When vanadium (V, which isn't a vacancy) on Si's site next to a vacancy of C in 4H-SiC (P63mc) (4H polytype, charge 0, spin 1/2, on the hexagonal site of C and the hexagonal site of Si, about Cs symmetry, nucleus: C with 3 Si at 1.86 to 1.89 Å and 1 V at 2.05 Å, 2.05 Å from the atom with the most spin) is calculated with r²SCAN on HSE06 geometries (remark: in a test radical the isotropic part was over 25% off the all-electron value), the isotropic ¹³C hyperfine coupling a is -15.4 MHz and the axial ¹³C hyperfine coupling b (A∥ = a + 2b) is -0.45 MHz. When substitutional tungsten (WC) in cubic diamond (carbon) (charge -1, spin 1/2, about D2d symmetry, nucleus: C with 4 C at 1.52 to 1.55 Å, 3.93 Å from the atom with the most spin, mean of 4 alike) is calculated with DD-PBE0 on HSE06 geometries, the isotropic ¹³C hyperfine coupling a is 4.22 MHz, the axial ¹³C hyperfine coupling b (A∥ = a + 2b) is 0.75 MHz and the net spin on the atom (in its Voronoi cell) is 0.005 electrons.